{"formula": "BH₃(ads) → BH₂(ads) + H(ads) on Me-amd-precovered (2.5 nm⁻²) Rh(111)", "case": "1.57 nm² cell, Me-amd: N,N'-dimethylacetamidinate", "xc": "rev-vdW-DF2", "TS B···H distance (bond cleavage) [Å]": 2.09, "rigid-slab imaginary frequency at the first-order saddle point, given as a positive number [cm-1]": 231, "q_Bader(ads) at the TS [e]": -0.02, "zero-point energy correction to the forward activation energy [eV]": -0.06}
{"formula": "O-doped layered hexagonal Al₀.₇₅Sc₀.₂₅N, held flat, with O on 6.25% of anion sites and 2.08% of cation sites vacant for compensation", "case": "epitaxially strained to the (0001) plane of the wurtzite phase at +3% biaxial strain, single Al₃₅Sc₁₂N₄₅O₃ SQS", "xc": "r2SCAN meta-GGA", "remark": "not checked against measurements", "cell parameter a [Å]": 3.322, "unit-cell edge c [Å]": 4.339}